First-principles data

compound  space group  theory  remark  result
C11H16N3O8P  P-1  r2SCAN+rVV10  -  volume 9.3 Å³ per atom
FeSnF4  P21/c  r2SCAN+U shifted to the HSE06 gap  -  onset of direct absorption at 1 per μm 3.80 eV; calculated onset above band gap 0.87 eV; onset of direct absorption at 10 per μm 4.86 eV; direct absorption at 589 nm 0.00 per μm; efficiency of an ideal solar cell 0.5 μm thick by direct absorption 0.6 %
Ta2Co3Si  P63/mmc  r2SCAN  -  wavelength (dip in reflectance) 530 nm; reflectance (dip in reflectance) 52 %
Sr2ZnO2Cl2  I4/mmm  r2SCAN  -  energy above hull 11 meV/atom; cohesive energy 4.47 eV/atom; density 4.52 g/cm³
Ag2O  Ibam  r2SCAN  -  hole mass (along c) 0.58 m_e; hole mass (along a) 1.4 m_e; hole mass (along b) 1.4 m_e
Ba2Pd4AgGe3  P-4m2  r2SCAN  -  plasma frequency 4.09 eV; rms Fermi velocity 5.21 ×10⁵ m/s; resistivity times mean free path 15.8 ×10⁻¹⁶ Ω m²; lowest plasma frequency 2.75 eV; highest plasma frequency 4.62 eV; resistivity times mean free path along best axis 12.4 ×10⁻¹⁶ Ω m²
NiCoGaO4  P4122  r2SCAN+U  -  distance to the next valence band of its spin 0.00 eV
PtSn4-type IrSn4  -  r2SCAN  -  permittivity at 633 nm (ε1) 5.2; permittivity at 633 nm (ε2) 27
Mg8Pd2Au  Immm  r2SCAN  -  states at the Fermi level per eV per atom of its element (Pd 4d) 0.092; states at the Fermi level per eV per atom of its element (Au 5d) 0.046
Mn4InAlC2  P-6m2  r2SCAN  -  log moment slope with log volume 0.69; hydrostatic bulk modulus 141 GPa
MoMn3N  Pm-3m  r2SCAN  -  nearest neighbours (Mn–N) 1.96 Å; nearest neighbours (Mo–Mn) 2.77 Å
V2BC  Cmcm  r2SCAN  -  absorption of a small sphere in water (400 to 700 nm) 14 μm²/μm³; absorption of a small sphere in water (700 to 1350 nm) 4.5 μm²/μm³
Ca2Ni3GaSi4  P-4m2  r2SCAN  metallic, and in good metals electrons carry most of the heat  bulk over shear modulus 1.98; longitudinal sound speed 6.35 km/s; transverse sound speed 3.49 km/s; mean sound speed 3.89 km/s; Debye temperature 464 K; minimum lattice thermal conductivity 1.2 W/(m K)
YSc2Ag  P4mm  r2SCAN  -  site moments (Y) 0.30 μB
YbCd2  P63/mmc  r2SCAN  -  permittivity at 633 nm (ε1) -14; permittivity at 633 nm (ε2) 14
Y3RhPt2  Cmmm  r2SCAN  -  states at Fermi level with spin-orbit coupling 0.50 per eV per atom; cohesive energy with spin-orbit coupling 5.75 eV/atom
Hf10Si7  P-31m  r2SCAN  -  interband ε2 (0.5 eV) 76; interband ε2 (0.75 eV) 41; interband ε2 (1 eV) 30; interband ε2 (1.25 eV) 25; interband ε2 (1.5 eV) 20; interband ε2 (2 eV) 17
C8H21NO4S  P-1  r2SCAN + SOC  -  r2SCAN gap with the coupling 6.57 eV
Cr5Ir  P4/mmm  r2SCAN  -  mean Bader charge (Cr) 0.24 e; mean Bader charge (Ir) -1.22 e
C20H24CoN14O4  P-1  r2SCAN+rVV10 shifted to the HSE06 gap  -  onset of direct absorption at 1 per μm 5.42 eV; calculated onset above band gap 1.08 eV; onset of direct absorption at 10 per μm 6.51 eV; direct absorption at 589 nm 0.00 per μm; efficiency of an ideal solar cell 0.5 μm thick by direct absorption 0.0 %
BaCaInN  Cmcm  r2SCAN+rVV10  -  interband ε2 (3 eV) 6.7; interband ε2 (5 eV) 4.1
C5H9NO2  P212121  r2SCAN+rVV10  -  bulk modulus 20 GPa
ThIrGa  P-62m  r2SCAN  -  quadrupole coupling size (Ga) 28.7 MHz; highest NQR line (Ga) 14.9 MHz
Hg2(CN2)Cl2  P21/c  r2SCAN  -  mean Bader charge (Hg) 0.99 e; mean Bader charge (C) 1.82 e; mean Bader charge (N) -1.33 e; mean Bader charge (Cl) -0.57 e